Simulation summary

compound & case & functional & remark & result \\
\hline
•As≡Ga2Al dangling bond with an added H, near the Al$_{2}$O$_{3}$/GaAs(001) interface with As termination & in GaAs, 1.0 Å from the lower As-terminated GaAs(001)/Al$_{2}$O$_{3}$ interface (no. 2) & HISS & one site in one model; a metastable level in HSE06; a lower structure may be missing; a nearby site is lower; a lower state of another sort isn't counted; the same calculation in HSE06 missed its lab check & (+2/+1) charge transition level above the VBM of GaAs 0.88 eV \\
an O vacancy near the interface of HfO2 on Ga-terminated GaAs(001) & 4.4 Å into the amorphous HfO2 from interface 2, the lower cation-terminated (001) face of GaAs against HfO2, at a site bonded to 3 Hf & TASK & one site in one model; one charge is only metastable; the same calculation in HSE06 missed its lab check & (+1/0) charge transition level above the VBM of GaAs 1.87 eV \\